Calculated properties

reaction Ru(CH2CHCHCH2)(PhEt)(g) + 16 CH3CH(CH3)OH(g) → Ru(s) + 16 CH3C(CH3)O(g) + 12 CH4(g), PhEt: ethylbenzene
functional: ωB97M-V with measured sublimation enthalpies
remark: this method missed its lab check
ΔH(298 K) of reaction: -2.56 eV